compound  symmetry  system  theory  remark  result
SrBa2SeO6  Fm-3m  -  HSE06+BSE  -  electron–hole binding energy of the lowest direct excitonic state 1.092 eV; refractive index n at 589 nm with electron-hole interaction 2.014
Zn2Pd2MgBa  P-3m1  biaxial ε∥ = -0.5%, (11-20) plane  PBEsol  -  density of states N(E) averaged over approximately EF ± 0.2 eV 0.420 states/eV per atom; strain energy 0.255 meV/atom; mean in-plane normal stress in the tension-positive convention -0.451 GPa
Ba8P4SO  C2/m  -  r2SCAN  -  volume per atom 35 Å³ per atom
Sr2CoI6  C2/m  -  r2SCAN+rVV10  -  maximum site-projected spin moment 2.556 Bohr magnetons
Zn5HgS4Te2  Cm  -  r2SCAN  without LO-TO splitting  maximum zone-center phonon frequency (no LO-TO splitting) 313 cm^-1
GaAl3P3As  Pmm2  -  PBEsol  -  lowest q = 0 optical phonon frequency ν_opt (minus sign if imaginary) 82.55 cm^-1; one-third of the trace of the high-frequency dielectric tensor 9.176; mean long-wavelength refractive index 3.029
AuTa  P4/mmm  3/3 superlattice  WC  -  density of states N(E) averaged over approximately EF ± 0.4 eV 0.584 states/eV per atom
Cr3Si  Pm-3n  -  BLYP  -  density of states N(E) averaged over approximately EF ± 0.2 eV 0.746 states/eV per atom
Sn2CdPb3Se6  Amm2  -  WC  -  volume per atom 27 Å³ per atom
Cd3Mg2STe4  R3m  -  rMS-RPBEl  -  ΔHf -0.7 eV/atom
Ga2Mn2YC  P4/mmm  -  PBEsol  -  density of states N(E) averaged over approximately EF ± 0.2 eV 0.545 states/eV per atom; spin polarization near the Fermi level -20.09 %; G_VRH 111.0 GPa; E_VRH 270.7 GPa; c11 368.1 GPa; c12 96.93 GPa
MoCo2VTa2  C2/m  -  PET-OMat-S (machine-learned potential)  -  lowest q = 0 optical phonon frequency ν_opt (minus sign if imaginary) 57.63 cm^-1
Gd2MnFe2  Immm  at 5 GPa  v2-sregTM  -  density of states N(E) averaged over approximately EF ± 0.2 eV 1.000 states/eV per atom; spin polarization near the Fermi level 5.12 %; maximum site-projected spin moment 6.957 Bohr magnetons
PbGeTe4  I422  biaxial ε∥ = +0.5%, (001) plane  r2SCAN  -  lattice constant a 6.953 Å; c 7.817 Å; density 6.945 g/cm3; average nearest-neighbor distance ⟨dNN⟩ 2.961 Å; shortest Te–neighbor distance in the first coordination shell 2.783 Å; first-shell Te bond distance (max.) 2.783 Å
Hg4MgO5  I4/m  -  r2SCAN  -  density of states N(E) averaged over approximately EF ± 0.2 eV 0.298 states/eV per atom
SrGeF6  R-3  -  PBEsol  doubtful  lowest q = 0 optical phonon frequency ν_opt (minus sign if imaginary) 64.65 cm^-1